Calculated properties

We ran HSE06 on the Au-F pair (Au_Si–F_i) in Si (lowest-energy configuration for each charge state) (remark: the spin is unsure; it may have changed its form) and found that its E_f(ε) − E_f(0) for charge state q = 0, biaxial strain ε = -2% in the (001) plane, most favorable orientation is 186 meV and its E_f(ε) − E_f(0) for charge state q = 0, biaxial strain ε = +2% in the (001) plane, most favorable orientation is -310 meV.